DFT results

Q: What does r2SCAN+U give for monoclinic CrReO4 (space group C2/m, No. 12)?
A: The elastic stiffness constant C46 is 34.7 GPa.